Simulation summary

Formula & Space group & System & Theory & Remark & Result & observed \\
\hline
β-disilver selenide & - & -1.5% biaxial strain in the (001) plane & r2SCAN & - & strain energy E$_{s}$ 1.439 meV atom⁻¹; average in-plane normal stress (+ tensile, − compressive) -0.762 GPa & - \\
SrLa$_{2}$P$_{2}$Cl$_{2}$ & Cc, monoclinic & +1% biaxial strain in the (001) plane & PET-MAD-S 1.6 (machine-learned potential) & - & mean atomic volume 27.0 A^3/atom & - \\
BiSb7Te12 & R3m & +2% biaxial strain in the (0001) plane, other dimensions held & PBE+D3 & - & strain energy E$_{s}$ 7.709 meV atom⁻¹; average in-plane normal stress (+ tensile, − compressive) 1.784 GPa & - \\
MoPb$_{2}$ & P6$_{2}$22, hexagonal & - & PBEsol & - & calculated density 13.12 g/cm^3; mean NN distance 2.959 Å; cell length a 5.438 Å; lattice parameter c 7.567 Å; average distance from the Pb site to its 10 nearest neighbors 3.075 Å & - \\
tetragonal SiS2 & I-42d & - & GW (G0W0 from PBE) & - & theoretical min. direct gap 4.074 eV & - \\
ZrPtS$_{2}$Se$_{2}$ & Pm, monoclinic & on the lattice of TiPtS2Se2 & PBE+D3(BJ) & without LO-TO splitting & top zone-centre optical mode 355 cm^-1 & - \\
WS2 & - & sheet, -0.8% biaxial strain in its plane & WC & - & ionization potential 5.71 eV & - \\
Fe$_{3}$PdNi$_{2}$ & C2/m, monoclinic & -2% biaxial strain in the (001) plane & PBEsol & - & distance from palladium to the furthest atom in its first coordination sphere 2.653 Å; lattice strain Δd/d$_{0}$ of the (001) planes 2.049 % & - \\
cubic antiperovskite Ba$_{3}$NAs & - & +1% uniaxial strain along [111] & LDA & - & strain energy E$_{s}$ 0.570 meV atom⁻¹; tension-positive uniaxial stress 0.604 GPa & - \\
MoFe & Cmmm, orthorhombic & - & r2SCAN & - & DOS within ~0.4 eV of E$_{F}$ 0.708 states/eV per atom; maximum site-projected spin moment 2.540 Bohr magnetons & - \\
ZrGe$_{2}$N$_{4}$ & R3m, rhombohedral & - & PBE & - & calculated density 5.964 g/cm^3; mean NN distance 1.996 Å; cell length a 6.084 Å; first-shell ⟨d⟩ at the Zr site 2.123 Å & - \\
ZrO$_{2}$ (zirconium(IV) oxide) & P4$_{2}$/nmc, tetragonal & -2% uniaxial strain along [110] & PBEsol & - & softest optical mode frequency at q = 0 (negative if unstable) 126.4 cm^-1; orientationally averaged electronic relative permittivity ε$_{r}$,∞ 5.588; n$_{∞}$ (orientational average) 2.364 & ZrO2 (tetragonal, P42/nmc): refractive index = 2.05 (film, visible region, approximate); unstrained ZrO2 (tetragonal, P42/nmc): electronic permittivity = 4.9 (average over directions) \\
HfVPtTe$_{6}$ & P3m1, trigonal & +1.5% biaxial strain in the (0001) plane, other dimensions held & PBE+D3(BJ) & - & net magnetization 0.17 μB per atom & - \\
cubic lanthanum aluminium oxide & Pm-3m, cubic & -2.25% biaxial strain in the (001) plane, other dimensions held & PBEsol & - & strain energy E$_{s}$ 18.73 meV atom⁻¹; average in-plane normal stress (+ tensile, − compressive) -12.72 GPa & - \\
SnGeSe$_{2}$ & Pmn2$_{1}$, orthorhombic & -2.25% biaxial strain in the (010) plane, other dimensions held & rev-vdW-DF2 & - & strain energy E$_{s}$ 8.273 meV atom⁻¹; average in-plane normal stress (+ tensile, − compressive) -2.373 GPa & - \\
chalcopyrite silver indium disulfide & - & - & optB88-vdW & doubtful: the gap is so narrow that the bands may be inverted & hole effective mass (harmonic mean over directions) 0.170 m₀ & - \\